DFT results

With DFT (r2SCAN), we obtain for Ta substituting for Al at the Σ3 (112)[11̄0] symmetric tilt grain boundary in IrAl with the CsCl structure (most energetically favourable site, 1 impurity atom per 0.88 nm²) a shortest Ta-Ir distance from the solute of 2.57 Å, a shortest Ta-Al distance from the solute of 3.04 Å, a QTAIM charge of the Ta solute of 1.70 e and a V_Vor(Ta solute) of 14.6 Å3.